DFT results

Within r2SCAN+rVV10, the reaction Si-N + H2O → Si-OH + H-N of one molecule with one Si-N bond in hydrogenated amorphous silicon carbon nitride (SiCN:H) with 39 at.% H (model composition Si₃₆N₂₂C₂₈H₅₄) (at one 1.75 Å bond picked for a low transition state, with the attacked Si bonded to 1 H and 3 N, and the leaving N to 3 Si at angles of 113° and 122° to the bond, before the molecule comes) (remark: the glass is a bond-switching model) is found to have a Bader atomic charge Q of the attacked silicon centre of 2.98 e and a q_Bader(leaving N) of -2.31 e.